{"compound": "Si-N cleavage reaction in silicon nitride wet etching by aqueous OH⁻ (model cluster Si(NH₂)₂F-NH₂)", "system": "3 further explicit waters, etchant at 1 mol/L, associative path", "method": "ωB97M-V/C-PCM//B3LYP-D4", "remark": "this method missed its lab check; ωB97M-V's Si-N barriers are far below those from measured etch rates", "Gibbs energy barrier at 25 °C (largest rise from the reactants or any minimum reached first) [kJ/mol]": 69.7, "log10 of the Eyring rate per bond in s⁻¹ (25 °C, 1 mol/L of etchant)": 0.6}
{"compound": "the aqueous oxidation of the Si-Ge bond of Si(GeH3)3-GeH3 (a cluster model of SiGe) by peracetic acid", "system": "3 further explicit waters, etchant at 1 mol/L, one-step oxidation", "method": "r2SCAN-D4/SMD//B3LYP-D4", "remark": "this method missed its lab check; ωB97M-V's barriers for Ge and SiGe are far above those from measured etch rates", "Gibbs energy barrier at 25 °C (largest rise from the reactants or any minimum reached first) [kJ/mol]": 89.2, "log10 of the Eyring rate per bond in s⁻¹ (25 °C, 1 mol/L of etchant)": -2.8}
{"compound": "aqueous cleavage of the Si-O bond of Si(OH)3-OH by HF with H3PO4", "system": "3 further explicit waters, etchant at 1 mol/L, its parts already together, associative path", "method": "LC-ωPBE-D3(BJ)/SMD//B3LYP-D4", "remark": "this method missed its lab check", "Gibbs energy barrier at 25 °C (largest rise from the reactants or any minimum reached first) [kJ/mol]": 59.7, "log10 of the Eyring rate per bond in s⁻¹ (25 °C, 1 mol/L of preassociated etchant)": 2.3}
{"compound": "the aqueous cleavage of the Sn-O bond of Sn(OH)3-OSn(OH)3 (a cluster model of SnO2) by OH⁻", "system": "2 further explicit waters, etchant at 1 mol/L, hydrolysis", "method": "r2SCAN-D4/SMD//B3LYP-D4", "remark": "this method missed its lab check; the metal has fewer neighbors than in many solids, so may react far more easily than its film; the metal may hold too few waters; ωB97M-V's barriers on metals are below measured ones; forms with a further bridge, which can be much lower, were left out", "Gibbs energy barrier at 25 °C (largest rise from the reactants or any minimum reached first) [kJ/mol]": 45.2, "log10 of the Eyring rate per bond in s⁻¹ (25 °C, 1 mol/L of etchant)": 4.9}
{"compound": "aqueous cleavage of the Si-O bond of Si((CH2)3NH2)(OH)2-OSiH3 (a cluster model of a low-k film or a silane's monolayer) by OH⁻", "system": "3 further explicit waters, etchant at 1 mol/L, associative path", "method": "LC-ωPBE-D3(BJ)/SMD//B3LYP-D4", "remark": "this method missed its lab check", "Gibbs energy barrier at 25 °C (largest rise from the reactants or any minimum reached first) [kJ/mol]": 67.1, "log10 of the Eyring rate per bond in s⁻¹ (25 °C, 1 mol/L of etchant)": 1.0}
{"compound": "aqueous cleavage of the Si-O bond of Si(OH)3-OPO(OH)2 (a cluster model of phosphosilicate glass) by water (helped by H3PO4)", "system": "3 further explicit waters, etchant at 1 mol/L, associative path", "method": "ωB97M-V/SMD//B3LYP-D4", "remark": "this method missed its lab check", "Gibbs energy barrier at 25 °C (largest rise from the reactants or any minimum reached first) [kJ/mol]": 40.6, "log10 of the Eyring rate per bond in s⁻¹ (25 °C, 1 mol/L of etchant)": 5.7, "log10 of the second-order Eyring rate constant per bond in L mol⁻¹ s⁻¹ (25 °C, dilute limit)": 7.0}
{"compound": "reaction of the HF₂⁻ anion with Zr(OH)₂F–OZr(OH)₃ (model compound for ZrO₂) that cleaves the Zr–O linkage in water", "system": "3 further explicit waters, etchant at 1 mol/L, a path on which the metal first binds the new group", "method": "LC-ωPBE-D3(BJ)/SMD//B3LYP-D4", "remark": "this method missed its lab check; the metal has fewer neighbors than in many solids, so may react far more easily than its film; the metal may hold too few waters; ωB97M-V's barriers on metals are below measured ones; forms with a further bridge, which can be much lower, were left out", "Gibbs energy barrier at 25 °C (largest rise from the reactants or any minimum reached first) [kJ/mol]": 59.6, "log10 of the Eyring rate per bond in s⁻¹ (25 °C, 1 mol/L of etchant)": 2.3}
{"compound": "cleavage of the SiHF-Si backbond by F⁻ in water on an edge of the H-capped Si10 cage model of Si(100)", "system": "3 further explicit waters, etchant at 1 mol/L, associative path", "method": "ωB97M-V/SMD//B3LYP-D4", "remark": "this method missed its lab check; B3LYP-D4 and ωB97M-V disagree, so the saddle may be misplaced", "Gibbs energy barrier at 25 °C (largest rise from the reactants or any minimum reached first) [kJ/mol]": 46.9, "log10 of the Eyring rate per bond in s⁻¹ (25 °C, 1 mol/L of etchant)": 4.6, "log10 of the second-order Eyring rate constant per bond in L mol⁻¹ s⁻¹ (25 °C, dilute limit)": 4.6}